First-principles data

formula; space group; system; functional; remark; result
shorted PbZr0.5Ti0.5O3 FeCAP (P4mm phase, (001) orientation) with IrO2-terminated SrIrO3(001) on both sides; -; 17 cation planes thick, ending in PbO, ordered alloy, cubic perovskite SrIrO3 strained to fit the film, abrupt single-domain model; PBEsol on r²SCAN+rVV10 geometries; "the same calculation in HSE06 missed its lab check; sensitive to spin"; "electron Schottky barrier height with polarization pointing away from the interface 1.60 eV; conduction-band offset from the electrode Fermi level (P toward the interface) 0.50 eV; φ_Bp at the interface where P points from the electrode into the film 0.81 eV; φ_Bp at the interface where P points from the film into the electrode 1.91 eV"
lanthanum-doped wurtzite Al0.67Sc0.33N (16.7% of cation sites); -; (0001) layer biaxially strained by -3%, one Al24Sc16La8N48 quasirandom cell, no configurational averaging; PBEsol; the same calculation in r2SCAN+rVV10 missed its lab check; "ion-clamped dielectric constant perpendicular to c 6.46; out-of-plane optical dielectric constant (parallel to c) 6.57"
MoSi2(s) formation via MoBr4(g) + 4 SiH3N(CH3)2(g) → MoSi2(s) + 4 HN(CH3)2(g) + 2 SiBr2(g) + 4 H2(g); -; -; ωB97M-V with measured sublimation enthalpies and rev-vdW-DF2's formation energy of the solid; this method missed its lab check; enthalpy of reaction at 298 K -0.85 eV
Al3Sc; Pm-3m, No. 221; unsupported (111) film with a thickness of 1.89 nm, made, 8 atomic layers thick, top surface covered by an ordered hydrogen overlayer at 3.5 atoms nm⁻²; RPBE on rescaled r²SCAN geometries; this method missed its lab check on elements' work functions; WF (avg. of top and bottom faces) 4.11 eV